cuprite (Cu₂O), N(O)–N(O) complex, lowest-energy configuration for each charge state
functional: DD-r2SCAN
remark: the supercell may bias an open shell's anisotropy; not checked against measurements
minimum principal component of the elastic dipole tensor, charge state -1, Fermi level at the valence band maximum (positive for expansion): -3.6 eV
P2 (principal elastic dipole components ordered P1 ≤ P2 ≤ P3, positive = expansive), q = -1, EF = E_VBM: -2.1 eV
largest principal value of the elastic dipole tensor in charge state -1 with the Fermi level at the VBM (positive for lattice expansion): -2.1 eV

wurtzite GaN (P63mc), Li on Ga's site next to interstitial H, in its lowest form at each charge
functional: HSEsol
remark: not checked against measurements
lowest eigenvalue of the elastic dipole tensor in charge state 0 (positive for lattice expansion): 3.7 eV
P2 (q = 0), elastic dipole tensor eigenvalue with P1 ≤ P2 ≤ P3 (positive for expansion): 6.5 eV
largest eigenvalue of the defect force-dipole tensor at charge 0 (positive when the defect expands the lattice): 7.4 eV

monoclinic HfO2 (P21/c), Nb on Hf's site next to a vacancy of O, in its lowest form at each charge
functional: r²SCAN
remark: not checked against measurements
minimum principal component of the elastic dipole tensor, charge state +1, Fermi level at the valence band maximum (positive for expansion): -7.5 eV
P2 (principal elastic dipole components ordered P1 ≤ P2 ≤ P3, positive = expansive), q = +1, EF = E_VBM: -5.2 eV
largest principal value of the elastic dipole tensor in charge state +1 with the Fermi level at the VBM (positive for lattice expansion): -1.8 eV

rutile SnO₂, Hg(Sn) center, lowest-energy configuration for each charge state
functional: HSE06
remark: the supercell may bias an open shell's anisotropy; not checked against measurements
minimum principal component of the elastic dipole tensor, charge state +1, Fermi level at the valence band maximum (positive for expansion): -3.9 eV
P2 (principal elastic dipole components ordered P1 ≤ P2 ≤ P3, positive = expansive), q = +1, EF = E_VBM: 2.0 eV
largest principal value of the elastic dipole tensor in charge state +1 with the Fermi level at the VBM (positive for lattice expansion): 9.0 eV